{"compound": "ordered In0.5Ga0.5As0.5Sb0.5", "space_group": "#156", "method": "PET-MAD-S 1.6 (machine-learned potential)", "average volume per atom [A^3/atom]": 29}
{"compound": "MgTe3Zn2", "space_group": "#44", "system": "bismuth atom occupying a zinc lattice site, 1-in-10 replacement", "method": "GGA-PBEsol", "length of lattice vector a [angstrom]": 4.410, "b [angstrom]": 13.29, "length of lattice vector c [angstrom]": 6.255, "⟨dNN⟩ (dopant site, 4-fold coordination) [angstrom]": 3.094, "relative change in volume per atom [%]": 3.043}
{"compound": "C2N3Nb3W2", "space_group": "#156", "system": "boron atom occupying a carbon lattice site (site 1 of 2), doped with 12.5% boron", "method": "GGA-PBE", "DOS within ~0.4 eV of EF [states/eV per atom]": 0.201}
{"compound": "MnSSe", "space_group": "#10", "method": "rev-vdW-DF2", "DOS within ~0.2 eV of EF [states/eV per atom]": 0.546, "degree of spin polarisation around EF [%]": -27.04, "maximum spin magnetic moment on a single atom [Bohr magnetons]": 2.737}
{"compound": "ordered CdS0.2Se0.4Te0.4(11-20) surface", "space_group": "#160", "system": "thickness t = 6.7 Å", "method": "PBE+D3", "remark": "doubtful: it includes the strain energy of another functional's geometry", "E_surf [J/m^2]": 0.4}
{"compound": "elemental silver", "space_group": "#225", "system": "substitutional iron atom, doped with 12.5% iron", "method": "r²SCAN", "net spin magnetic moment per cell [Bohr magnetons]": 3.222, "maximum spin magnetic moment on a single atom [Bohr magnetons]": 3.200}
{"compound": "CdMg2S3Se3Zn3", "space_group": "#157", "method": "GGA-PBE", "mean high-frequency relative permittivity": 5.782}
{"compound": "δ-titanium mononitride(001) surface", "system": "thickness t = 4.2 Å", "method": "GGA-PBE", "remark": "doubtful: it includes the strain energy of another functional's geometry", "E_surf [J/m^2]": 1.3}